First-principles data

AcCuPuO₆ [C2]
functional: r2SCAN+U
energy above hull: 40 meV/atom
density: 7.75 g/cm³
formation energy with spin-orbit coupling: -2.568 eV/atom

Mn2Pd5Zn [Pbam]
functional: r2SCAN
mean Bader basin volume (Mn): 10.9 Å³
mean Bader basin volume (Pd): 16.8 Å³
mean Bader basin volume (Zn): 11.4 Å³

Ba₂Ag₃Al₄Ge [P4̄m2]
functional: r2SCAN
formation energy: -0.26 eV per atom

KCaTiCl6 [C2/c]
functional: r2SCAN+U+rVV10
formation energy: -2.26 eV per atom

CrPd₁₄Au [P4/mmm]
functional: r2SCAN
nearest neighbours (Pd–Pd): 2.74 Å
nearest neighbours (Cr–Pd): 2.75 Å
nearest neighbours (Pd–Au): 2.78 Å

PtAu₃Ga₂ [Cmc2₁]
functional: r2SCAN
mean Bader charge (Pt): -0.65 e
mean Bader charge (Au): -0.31 e
mean Bader charge (Ga): 0.79 e

Sc6FeSn2 [P-62m]
functional: r2SCAN
nearest neighbours (Sc–Fe): 2.69 Å
nearest neighbours (Sc–Sn): 3.00 Å

TaPd₅Au₂ [I4/mmm]
functional: r2SCAN
bulk modulus: 185 GPa

Cs₂Pu(PO₄)₂ [P3̄m1]
functional: r2SCAN+U
net magnetic moment: 0.00 μB per atom

Ti₉In₂Ga [P4/mmm]
functional: r2SCAN
log moment slope with log volume: 0.93
hydrostatic bulk modulus: 101 GPa

IrGaB [Cmcm], Ir-193 Mossbauer data
functional: r2SCAN
isomer shift against Ir metal (Ir): -0.14 mm/s

C₉H₁₀Br₂O [P1̄]
functional: r2SCAN+rVV10
hole mass (at 16° from b): 1.6 m_e
hole mass (at 21° from a): 7.4 m_e
hole mass (at 21° from the normal to the ab plane): 9.1 m_e

RbKHgBr₄ [P2₁/m]
functional: r2SCAN+rVV10 shifted to the HSE06 gap
onset of direct absorption at 1 per μm: 3.45 eV
computed onset above band gap: 0.03 eV
onset of direct absorption at 10 per μm: 3.95 eV
direct absorption at 589 nm: 0.00 per μm
efficiency of an ideal solar cell 0.5 μm thick by direct absorption: 1.4 %

Li3Ce2ZrSe6 [C2/m]
functional: r2SCAN
nearest neighbours (Li–Se): 2.73 Å
nearest neighbours (Zr–Se): 2.74 Å
nearest neighbours (Ce–Se): 2.94 Å

La4InGe2 [I-42d]
functional: r2SCAN
bulk modulus: 47 GPa

Ba3CrS5 [P63/mcm]
functional: r2SCAN+rVV10
elastic constant (C11): 90.0 GPa
elastic constant (C12): 37.6 GPa
elastic constant (C13): 24.8 GPa
elastic constant (C33): 90.0 GPa
elastic constant (C44): 27.3 GPa

LaIrAl [Pnma]
functional: r2SCAN
interband ε2 (0.5 eV): 50
interband ε2 (0.75 eV): 24
interband ε2 (1 eV): 19
interband ε2 (1.25 eV): 21
interband ε2 (1.5 eV): 22
interband ε2 (2 eV): 19

SrZn₂Al₂ [I4/mmm]
functional: r2SCAN
remark: metallic, and in good metals electrons carry most of the heat
electronic thermal conductivity by Wiedemann Franz at 300 K: 69 W/(m K)
bulk over shear modulus: 1.88
longitudinal sound speed: 4.77 km/s
transverse sound speed: 2.66 km/s
mean sound speed: 2.96 km/s
Debye temperature: 320 K
minimum lattice thermal conductivity: 0.74 W/(m K)

K₂BiHCl₆ [P1]
functional: r2SCAN shifted to the HSE06 gap with spin–orbit coupling
refractive index at long wavelengths: 1.81
electronic permittivity: 3.27
refractive index at 589 nm: 1.87
birefringence at long wavelengths: 0.074
birefringence at 589 nm: 0.087
Abbe number: 18

Sr2IrP [Amm2]
functional: HSE06
computed band gap: 0.00 eV

Ge7Si9 [P1]
functional: r2SCAN
elastic constant (C11): 179 GPa
elastic constant (C12): 25.5 GPa
elastic constant (C13): 53.7 GPa
elastic constant (C22): 179 GPa
elastic constant (C23): 53.6 GPa
elastic constant (C33): 150 GPa

V₆PdSi [Pm3̄]
functional: r2SCAN
plasma frequency: 3.12 eV
rms Fermi velocity: 2.03 ×10⁵ m/s
resistivity times mean free path: 11.2 ×10⁻¹⁶ Ω m²
spin polarisation of current: -12 %

B2 rubidium chloride
functional: r2SCAN+rVV10
bulk modulus: 23 GPa
experiment: bulk modulus = 18.2 GPa (CsCl structure, high-pressure phase, equation-of-state fit extrapolated to zero pressure, high-pressure X-ray diffraction)

La₈Si₅ON₁₄ [P1̄]
functional: HSE06
computed least direct gap: 3.40 eV
computed band gap with spin-orbit coupling: 3.40 eV